Calculated properties

hexagonal silver copper silicide (AgCuSi) in No. 187 by r²SCAN => mass per unit volume 7.534 g/cm³, average nearest-neighbor distance ⟨dNN⟩ 2.552 Å, lattice constant a 4.189 Å, cell parameter along the c axis 2.894 Å, average of the 3 shortest interatomic distances from the Si site 2.418 Å